Simulation summary

CdBe$_{2}$Se$_{3}$ (space group Fdd2); r²SCAN; a-axis electron effective mass 0.21 m_e; electron effective mass along the b axis 0.25 m_e; electron effective mass m$_{e}$* along the c direction 0.27 m_e
KAg$_{4}$F$_{7}$ (space group Cm); r²SCAN; electron effective mass along the b axis 6.3 m_e; electron effective mass along an axis tilted 4 degrees from [10−1] 8.5 m_e